Calculated properties

Task: estimate the DFT-HSE06 result for Ca2IrRhZn4 intermetallic (space group Amm2).
Answer: theoretical energy gap 0.00 eV

Q: What does RS-DDH give for PtS2O8 (space group C2/m)?
A: The theoretical energy gap is 4.44 eV.

Task: estimate the GAM result for Mn3Co4Al (space group Cmmm) (+2.25% biaxial strain in the (001) plane).
Answer: theoretical energy gap 0.00 eV

Q: What does DFT-PBEsol give for FePtNi4 intermetallic (space group C2/m) (+3.6% shear strain between [001] and [010])?
A: The theoretical energy gap is 0.00 eV.

Q: What does revPBE0 give for C8H6N2O2Se4 (space group P-1)?
A: The theoretical energy gap is 1.98 eV.

In the lab, unstrained BN (zincblende, F-43m) shows a band gap of 6.2 eV (298 K).
Task: estimate the DFT-HSE06 result for zinc-blende BN (+2.4% shear strain between [110] and [001]).
Answer: theoretical energy gap 5.74 eV

Experiment gives UAs (Fm-3m) a band gap of 0 eV (a metal, no gap).
Q: What does rVV10 give for the uranium arsenide UAs (space group Pm-3m)?
A: The theoretical energy gap is 0.00 eV.

Q: What does DFT (LDA) give for the zirconium tantalum carbide Zr3TaC2 (space group C2/m)?
A: The theoretical energy gap is 0.00 eV.

Q: What does DFT-PBEsol give for the indium gallium aluminum arsenide In2Ga2Al3As7 (space group R3m) (on the lattice of In2Ga2Al3P7)?
A: The theoretical energy gap is 0.55 eV.

Q: What does r2SCAN+D3(BJ) give for C12H7NO3 (space group P-1) (at 3 GPa)?
A: The theoretical energy gap is 1.88 eV.

Task: estimate the DFT-HSE06 result for Cu4As6N12O (space group I-43m) (at 3 GPa).
Answer: theoretical energy gap 0.00 eV

Q: What does optPBE-vdW give for Hf3ZrSe3Te5 (space group P3m1) (at 1 GPa)?
A: The theoretical energy gap is 0.00 eV.

Task: estimate the DFT-HSE06 result for Al6N5As (space group R3) (+1% biaxial strain in the (0001) plane, other dimensions held).
Answer: theoretical energy gap 3.09 eV

Task: estimate the optB86b-vdW result for CTe2 (space group R-3c).
Answer: theoretical energy gap 1.03 eV

Task: estimate the r2SCAN0 result for the barium zinc oxide BaZnO2 (space group P4/nmm).
Answer: theoretical energy gap 4.40 eV

Q: What does HSEsol give for the iron thallium telluride Fe2TlTe3 (space group Cmcm) (spins up-up-down-down)?
A: The theoretical energy gap is 0.00 eV.